Computed values

We ran r2SCAN on Cu substituting for Li in Li3Ag (P63/mmc) (1 in 18) and found that its D(E) averaged from about 0.4 eV below to about 0.4 eV above EF is 0.310 states/eV per atom.
When Ge7Sn (P3m1) is calculated with mBJ, the calculated energy of the lowest unoccupied state relative to the highest occupied state is 0.000 eV.
When a (11-20) film of PdTe (about 10 Å thick, with Pt for the outermost Pd) is calculated with HSE06, the calculated band gap is 0.00 eV.
When a (1 0 0)-oriented CaPd2As2 surface (No. 139) (8.6 Å thick) is calculated with PBEsol, the γ_surf is 0.91 J m⁻².
We ran LDA on a (0 1 0)-oriented orthorhombic silver indium sulfide surface (16.3 Å thick) and found that its conduction band minimum below the vacuum level is 5.15 eV.
We ran HSE06@PBE on the (110) surface of Li3PS2Se2 (Fmm2) (5.8 Å film) (remark: doubtful: the step to a band edge, which was taken from another method's bands, may not hold here) and found that its calculated band gap is 3.28 eV.
When a (0001)-oriented Ir3Pt surface (No. 194) (6.7 Å thick) is calculated with rVV10, the work function Φ is 5.78 eV.
When a sheet of SnBiSbTe4 is calculated with PBEsol, the conduction band minimum below the vacuum level is 4.42 eV.
We ran LDA on Mg2AgAu (No. 123) and found that its compression modulus is 93 GPa.
We ran MACE-MPA-0 (machine-learned potential) on Pt3NiSi4 (No. 11) and found that its formation enthalpy is -0.64 eV/atom.
We ran MACE-MPA-0 (machine-learned potential) on AlIn5WO12 (No. 1) and found that its isotropic aggregate VS is 2.953 km/s and its Debye characteristic temperature from elastic data is 426.7 K.
When a (1 1 0)-oriented cubic zinc sulphide surface (5.7 Å thick) is calculated with HSE06+D3(BJ), the calculated band gap is 3.39 eV. As measured, bulk ZnS (zinc blende, F-43m) has a band gap of 3.68 eV (direct, bulk).